{"formula": "Si: the Si(001) surface with 1 C, 1 O and 2 H added, and 1 Si removed, structure 50f672", "xc": "PBEsol", "energy from the start [eV]": -4.38}